Simulation summary

HSE06-D3(BJ)//r2SCAN+rVV10 run on hydroxylated (0001) surface of α-quartz SiO2 with 9.7 geminal Si-OH groups per nm², etch step (*O)2SiF2 + CF2(g) → (*O)SiF2-CF2-*O (CF2 inserting into the Si-O back bond), simulation cell of 1.44 nm² (remark: not checked against measurements) finished: ΔE_ads prior to reaction (< 0 when bound) = -0.45 eV, energy change on forming the product from the separated reactants = -0.31 eV, reaction energy E_rxn of product formation at the best site located, referenced to infinitely separated reactants = -0.67 eV
RPBE//r2SCAN+rVV10 run on H/AlN(0001), reaction NH2(g) + H* → NH3(g) (abstraction by a radical) at a surface Al atom, 3/4 ML H, 1.00 nm² supercell (remark: not checked against measurements) finished: adsorption energy of the reactant before it reacts (negative values mean binding) = -1.94 eV, reaction energy from separated reactants to separated products = -1.26 eV, energy change from separated reactants to products still adsorbed on the surface = -3.17 eV, energy needed to release the adsorbed product into the gas phase = 1.91 eV
RPBE//r2SCAN+rVV10 run on fluorinated monoclinic HfO2(-111) surface at a F coverage of 18.3 nm⁻², ligand transfer F* + SiCl4 → Cl* + SiFCl3, which hands Cl to a top Hf atom (originally bonded to 5 F and 3 O), surface area of 1.31 nm² per cell (remark: not checked against measurements; the starting site has a lower form; the surface is metastable, as it has a lower form) finished: ΔE_ads before reaction (negative if bound) = 0.33 eV, reaction energy with products still adsorbed, relative to the separated reactants = 1.31 eV, reaction energy from the separated reactants to the separated products, in the surface's lowest form found = 0.10 eV
rev-vdW-DF2//r2SCAN+rVV10 run on otherwise H-passivated Si(001)-2×1 surface, reaction Ge2H6(g) → GeH3* + GeH3* (dissociative adsorption; GeH3 goes to the Si atom and GeH3 to the P atom) at the two atoms of one dimer (bare Si and bare P), A = 2.36 nm² per surface cell (remark: not checked against measurements) finished: adsorption energy of the reactant before it reacts (negative values mean binding) = -0.41 eV, E(product) − E(separated reactants) = -0.79 eV
HSE06-D3(BJ)//r2SCAN+rVV10 run on bixbyite-structure In2O3(111) surface hydroxylated with 3.4 bridge-bonded OH per nm², reaction O-H* + In(NMe2)3 → O-In(NMe2)2* + HNMe2 (first ligand exchange), A = 1.78 nm² per surface cell (remark: not checked against measurements) finished: adsorption energy of the reactant before it reacts (negative values mean binding) = -3.14 eV, reaction energy at the most stable site found, from separated reactants to separated products = -2.40 eV
ωB97M-V//r2SCAN+rVV10 with a CCSD(T) cluster correction run on (0001) face of beta-Si3N4 bearing 6.0 fluorine atoms and 6.0 NH per square nanometer, ligand transfer F* + Si(CH3)4 → CH3* + SiF(CH3)3, which hands CH3 to a top Si atom (originally bonded to 3 N and 1 F), surface area of 1.50 nm² per cell (remark: not checked against measurements) finished: ΔE_ads before reaction (negative if bound) = -0.40 eV, reaction energy from the separated reactants to the separated products = 0.07 eV, reaction energy with products still adsorbed, relative to the separated reactants = -0.54 eV, energy of the desorbed gaseous product relative to its adsorbed state = 0.61 eV
r2SCAN+rVV10 run on clean InP(110) surface, reaction Zn(CH3)2(g) → ZnCH3* + CH3* (dissociative adsorption; ZnCH3 goes to the P atom and CH3 to the In atom) at two bonded surface atoms (bare In and bare P), A = 1.47 nm² per surface cell (remark: not checked against measurements) finished: adsorption energy of the reactant before it reacts (negative values mean binding) = -0.99 eV, E(product) − E(separated reactants) = -1.33 eV
rev-vdW-DF2//r2SCAN+rVV10 run on uncovered Ru(0001) surface, reaction MoCl5 → MoCl4* + Cl* (dissociative adsorption), A = 1.01 nm² per surface cell (remark: not checked against measurements) finished: adsorption energy of the reactant before it reacts (negative values mean binding) = -5.23 eV, E_rxn at the most stable site found (product vs. separated reactants) = -5.90 eV
r2SCAN+rVV10 run on clean Si(001)-(2×1) with a single subsurface Sn dopant atom just under the site, reaction SiH3CH3(g) → SiH2CH3* + H* (dissociative adsorption) at the two atoms of one dimer (bare Si and bare Si), A = 2.36 nm² per surface cell (remark: not checked against measurements) finished: adsorption energy of the reactant before it reacts (negative values mean binding) = -0.60 eV, E(product) − E(separated reactants) = -2.33 eV
rev-vdW-DF2//r2SCAN+rVV10 run on dimer-reconstructed Si(100)-(2×1) surface with each dimer atom capped by one H, etch step (*Si)2(*SiH)SiH + Br2(g) → (*Si)2SiHBr + *SiHBr (Br2 breaking the Si-Si dimer bond), surface area of 1.18 nm² per cell (remark: not checked against measurements) finished: ΔE_ads before reaction (negative if bound) = -0.39 eV, energy of the product relative to the separated reactants = -2.44 eV
HSE06-D3(BJ)//r2SCAN+rVV10 run on otherwise H-covered Si(001)-2×1, reaction SiH3Cl(g) → SiH3* + Cl* (dissociative adsorption) at neighbouring atoms of two dimers in one row (bare Ge and bare Ge), 2.36 nm² cell (remark: not checked against measurements) finished: adsorption energy of the reactant before it reacts (negative values mean binding) = -0.53 eV, E(product) − E(separated reactants) = -2.11 eV
rev-vdW-DF2//r2SCAN+rVV10 run on clean Ge(001)-2×1 at an in-plane strain of −3.0%, reaction SiH2Cl2(g) → SiHCl2* + H* (dissociative adsorption) at the two atoms of one dimer (bare Ge and bare Ge), A = 2.41 nm² per surface cell (remark: not checked against measurements) finished: adsorption energy of the reactant before it reacts (negative values mean binding) = -0.38 eV, E(product) − E(separated reactants) = -1.37 eV
RPBE//r2SCAN+rVV10 run on amorphous InGaZnO4 with an OH coverage of 6.9 nm⁻², etch step *In + *OH + HBr(g) → *In-Br + H2O(g) (HBr turning OH into H2O, with its Br going to In), surface area of 1.16 nm² per cell (remark: not checked against measurements; one patch of a glass that a learned potential made; the surface is metastable, as it has a lower form) finished: ΔE_ads before reaction (negative if bound) = 0.03 eV, reaction energy from the separated reactants to the separated products = -1.04 eV, reaction energy with products still adsorbed, relative to the separated reactants = -1.14 eV, energy of the desorbed gaseous product relative to its adsorbed state = 0.09 eV
ωB97M-V//r2SCAN+rVV10 run on otherwise adsorbate-free AlAs(110) surface, reaction AsH3(g) + CH3* → AsH2* + CH4(g) (exchange with a surface group; the molecule's H atom bonds to the surface group's C atom, and the rest of the molecule stays on the surface) at a surface Al atom, H on an adjacent As, 1.36 nm² surface cell (remark: not checked against measurements) finished: adsorption energy of the reactant before it reacts (negative values mean binding) = -0.94 eV, reaction energy from separated reactants to separated products = -0.36 eV, energy change from separated reactants to products still adsorbed on the surface = -0.69 eV, energy needed to release the adsorbed product into the gas phase = 0.33 eV
rev-vdW-DF2//r2SCAN+rVV10 run on InF3 (01-12), ligand transfer F* + HCl → Cl* + HF, which hands Cl to a top In atom (originally bonded to 6 F), surface area of 1.17 nm² per cell (remark: not checked against measurements) finished: ΔE_ads before reaction (negative if bound) = -0.30 eV, reaction energy from the separated reactants to the separated products = -0.35 eV, reaction energy with products still adsorbed, relative to the separated reactants = -0.96 eV, energy of the desorbed gaseous product relative to its adsorbed state = 0.62 eV
ωB97M-V//r2SCAN+rVV10 run on hydroxylated β-Ga2O3(010) surface (5.8 terminal OH nm⁻², 5.8 bridging OH nm⁻²), reaction O-H* + HfCl4 → O-HfCl3* + HCl (first ligand exchange), A = 1.37 nm² per surface cell (remark: not checked against measurements) finished: adsorption energy of the reactant before it reacts (negative values mean binding) = -2.67 eV, reaction energy from separated reactants to separated products = -0.90 eV, reaction energy at the most stable site found, from separated reactants to separated products = -2.28 eV, energy change from separated reactants to products still adsorbed on the surface = -1.06 eV, energy needed to release the adsorbed product into the gas phase = 0.15 eV